DFT results

Q: What does PBE+U give for FeMn2Pb2O8 (P21/m)?
A: The magnetic moment is 0.00 μ_B/atom.

Q: What does PBE give for La3TiAl2O9 (P4/mmm)?
A: The magnetic moment is 0.05 μ_B/atom.